Calculated properties

Compound  Space group  Case  Theory  Remark  Result
Sc2IrInO8  Cmmm  neutral missing Sc atom (v_Sc), periodic cell with 24 atoms  GGA-PBEsol  doubtful: the average over energy may be far from the value at the Fermi level itself, and can even change the other way  density of states within about 0.4 eV of the Fermi level 0.461 states/eV per atom
RuAu2O5  I4mm  -  r2SCAN+D3(BJ)  -  density of states within about 0.4 eV of the Fermi level 0.228 states/eV per atom
BaAg2SiSe2Te2  C2  As substitutional on Se (As_Se), 1/8 substitution  HSE  -  computed widest gap near the Fermi level 1.106 eV; computed gap between filled and empty levels 0.000 eV
alpha-LiNbWO6  -  (100)-oriented surface, 9.4 Å thick film  r2SCAN+rVV10  -  electron affinity 4.65 eV
K2HfTeO6  Fm-3m  neutral O vacancy, 40-atom cell  HSE  -  computed widest gap near the Fermi level 3.010 eV; computed gap between filled and empty levels 3.010 eV
MgRh2Si  Fm-3m  (110)-oriented surface, 8.4 Å thick film  DFT-LDA  doubtful: it includes the strain energy of another functional's geometry  surface energy 1.73 J/m2
TaW6  R-3  -  r²SCAN  -  formation energy -0.05 eV/atom
TaMoC2  P-6  neutral missing Ta atom (v_Ta) (site 2 of 3), periodic cell with 36 atoms  SCAN  -  density of states within about 0.4 eV of the Fermi level 0.361 states/eV per atom
double perovskite strontium aluminum niobate  -  Rb substitutional on Sr (Rb_Sr), 1/8 substitution  r²SCAN  -  substitution energy 5.30 eV
SrCaAuAg  F-43m  (110)-oriented surface, 10.5 Å thick film  HISS  doubtful: it includes the strain energy of another functional's geometry  surface energy 0.46 J/m2
Mg4In5Ga  P-1  (001) surface, 13.5 Å film  GGA-PBEsol  -  computed band gap 0.00 eV
Nb4ZnSnC2  P-6m2  -  r²SCAN  -  density of states within about 0.2 eV of the Fermi level 0.491 states/eV per atom
SrAsO3  C2/m  -  HSE  -  computed band gap 1.53 eV
HfNi2As2  P-3m1  (11-20)-oriented surface, 3.9 Å thick film  vdW-DF-C09  doubtful: it includes the strain energy of another functional's geometry  surface energy 1.51 J/m2
LaBiO3  Pnma  -  GGA-PBEsol  -  transverse speed of sound in a polycrystal 2.133 km/s; elastic Debye temperature 278.0 K
Ga2TaSbO8  Cmmm  neutral O vacancy (next to 2 Ga and 1 Ta), 24-atom cell, from the pure elements  HSE  doubtful: it includes the strain energy of another functional's geometry  formation energy 5.75 eV